DFT results

amorphous InGaZnO4 generated with a cooling rate of 3 K/ps, Zn atom (bonded to 4 O at 1.94 to 2.15 Å), defect-free, quenched sample 8 | HSE06 on r2SCAN geometries (remark: such values missed their lab check; a learned potential made the glass) | quadrupole coupling C_Q of ⁶⁷Zn: 34.3 MHz